DFT results

Calculations on vanadium (V, which isn't a vacancy) on Te's site in α-TeO2 (P41212) with r²SCAN (remark: this charge state isn't settled) yield a Bader charge on V for defect charge state q = -1 of 1.91 e.